Computed values

We ran GGA-PBEsol on Ge2 Ni1 Ru1 in Pmn2_1, no. 31 and found that its E_form is -0.34 eV/atom.

When a (11-20)-oriented surface of Bi1 Ga5 Sb4 in R3m, no. 160 (slab thickness = 8.9 Å) is calculated with GGA-PBE, the surface energy per unit area is 0.39 J/m2.

When Nb1 O4 Ti1 in Cmmm, no. 65 is calculated with GGA-PBEsol (remark: doubtful: the average over energy may be far from the value at the Fermi level itself, and can even change the other way), the DOS within ~0.4 eV of EF is 0.468 states/eV per atom.

We ran GGA-PBE on the (001) surface of rock-salt TiN in Fm-3m (16.8 Å film) and found that its workfunction is 2.90 eV. As measured, TiN (Fm-3m) has a work function of 3.74 eV.